Within ωB97M-V/SMD//B3LYP-D4, Hf-N scission by HF₂⁻ at an oxidized Hf nitride surface (aqueous, cluster model Hf(OH)₃-NHHf(OH)₃) (microsolvated by 3 extra waters, 1 mol/L etchant, metal binds the entering ligand first) (remark: this method missed its lab check; no saddle was found, so a constrained structure stands in for it; includes the metal's uptake of water; the metal may hold too few waters; forms with a further bridge, which can be much lower, were left out) is found to have a Gibbs free energy of TS3 (Hf-N bond cleavage) relative to the separated reactants at 25 °C of -182.9 kJ/mol.
Within LC-ωPBE-D3(BJ)/SMD//B3LYP-D4, the aqueous cleavage of the Si-O bond of Si-OH at a corner of the cage Si4O6, whose other corners bear H (a cluster model of SiO2) by HF (3 additional explicit water molecules, 1 M etchant, associative mechanism) (remark: this method missed its lab check) is found to have a Gibbs free energy of TS3 (Si-O bond cleavage) relative to the separated reactants at 25 °C of 44.0 kJ/mol.
OH⁻-induced rupture of the Si–Si bond in the model SiGe cluster SiF₃-Si(SiH₃)(GeH₃)₂ in water (3 additional explicit water molecules, 1 M etchant, associative mechanism) was studied in ωB97M-V/C-PCM//B3LYP-D4 (remark: this method missed its lab check; in ωB97M-V/SMD it lies below a neighboring minimum, so is no barrier from that side), where its Gibbs free energy of TS3 (H transfer) relative to the separated reactants at 25 °C equals -48.7 kJ/mol.
aqueous Si–O hydrolysis (cluster: SiF₃-OSi(OH)F₂, model for: SiO₂, reagent: H2O, assisting species: H₃PO₄) (3 additional explicit water molecules, 1 M etchant, associative mechanism) was studied in r²SCAN-D4/SMD//B3LYP-D4 (remark: this method missed its lab check; in ωB97M-V/SMD it lies below a neighboring minimum, so is no barrier from that side), where its Gibbs free energy of TS3 (H transfer) relative to the separated reactants at 25 °C equals 20.5 kJ/mol.
the splitting of the Mo–N bond of MoO₂(OH)-NHMoO₂OH (a molecular model of the oxidised surface of molybdenum nitride) on reaction with H₃PO₄ in water (microsolvated by 3 extra waters, 1 mol/L etchant, metal binds the entering ligand first) was studied in PBE0-D3(BJ)/SMD//B3LYP-D4 (remark: this method missed its lab check; no saddle was found, so a constrained structure stands in for it; includes the metal's uptake of water; the metal may hold too few waters; forms with a further bridge, which can be much lower, were left out), where its Gibbs free energy of TS3 (Mo-N bond cleavage) relative to the separated reactants at 25 °C equals -21.9 kJ/mol.
the aqueous cleavage of the Si-O bond of Si(OSiH3)2(OCH3)-OSiH3 (a cluster model of SiO2) by H3PO4 (3 further explicit waters, etchant at 1 mol/L, associative path) was studied in LC-ωPBE-D3(BJ)/SMD//B3LYP-D4 (remark: this method missed its lab check; in ωB97M-V/SMD it lies below a neighboring minimum, so is no barrier from that side), where its Gibbs free energy of TS3 (Si-O bond cleavage) relative to the separated reactants at 25 °C equals 71.1 kJ/mol.
Within PBE0-D3(BJ)/SMD//B3LYP-D4, the silicon nitride wet-etch step in which aqueous H₃O⁺ breaks the Si-N bond of the model cluster Si(NHSiH₃)₂(NH₂)-NHSiH₃ by acid hydrolysis (3 additional explicit water molecules, 1 M etchant, associative mechanism) (remark: this method missed its lab check; in ωB97M-V/SMD it lies below a neighboring minimum, so is no barrier from that side) is found to have a ΔG(TS3, 2 H transfers) vs. separated reactants at 25 °C of 9.5 kJ/mol.
the reaction of HBr with GaCl₂(H₂O)–SbH₂ (model compound for GaSb) that cleaves the Ga–Sb linkage in aqueous solution (3 additional explicit water molecules, 1 M preassociated etchant, incoming ligand binds to the metal first) was studied in LC-ωPBE-D3(BJ)/SMD//B3LYP-D4 (remark: this method missed its lab check; in ωB97M-V/SMD it lies below a neighboring minimum, so is no barrier from that side; the vibrations don't confirm a saddle; includes the metal's uptake of water; the metal may hold too few waters), where its Gibbs free energy of TS3 (Ga-Sb bond cleavage) relative to the separated reactants at 25 °C equals 34.5 kJ/mol.
the aqueous-phase reaction Si(OH)₃-Si(SiH₃)(GeH₃)₂ + H2O (Si–Si cleavage, SiGe cluster model) (neat H₂O, associative path, 3 added explicit H₂O) was studied in PBE0-D3(BJ)/SMD//B3LYP-D4 (remark: this method missed its lab check; in ωB97M-V/SMD it lies below a neighboring minimum, so is no barrier from that side), where its Gibbs free energy of TS3 (H transfer) relative to the separated reactants at 25 °C equals 37.8 kJ/mol.
Within ωB97M-V/SMD//B3LYP-D4, the aqueous-phase hydrolysis of the Si-O linkage by water in the Si(OSiH₃)(OH)₂-OSiH₃ cluster representing SiO₂ (neat H₂O, associative path, 4 added explicit H₂O) (remark: this method missed its lab check; in ωB97M-V/SMD it lies below a neighboring minimum, so is no barrier from that side) is found to have a Gibbs free energy of TS3 (H transfer) relative to the separated reactants at 25 °C of 75.1 kJ/mol.
solution-phase (water) cleavage of Si-H in cluster SiH(CH₃)₂-H representing H-rich SiC or SiCO, by OH⁻ (3 additional explicit water molecules, 1 M etchant, associative mechanism) was studied in ωB97M-V/SMD//B3LYP-D4 (remark: this method missed its lab check; in ωB97M-V/SMD it lies below a neighboring minimum, so is no barrier from that side), where its Gibbs free energy of TS3 (H transfer) relative to the separated reactants at 25 °C equals 35.4 kJ/mol.